Simulation summary

| Crystal | Functional | Remark | Result |
|---|---|---|---|
| Ir in place of one Si atom 5.1 Å below the Si/Ti-terminated Ti5Si3(0001) surface | rev-vdW-DF2 | run without spin, though it may be magnetic | height of Ir above the clean surface's top atoms -5.10 Å; displacement of Ir from the lattice site 0.06 Å; distance from Ir to the nearest Ti 2.61 Å; distance from Ir to the nearest Si 2.85 Å; Bader charge of Ir -2.11 e; largest displacement of a host atom 0.10 Å |
| Si-terminated tetragonal WSi<sub>2</sub>(112) surface with one Si atom at 4.4 Å depth replaced by Ir | rev-vdW-DF2 | - | height of Ir above the clean surface's top atoms -4.23 Å; displacement of Ir from the lattice site 0.22 Å; distance from Ir to the nearest Si 2.54 Å; distance from Ir to the nearest W 2.55 Å; Bader charge of Ir -0.99 e; largest displacement of a host atom 0.26 Å |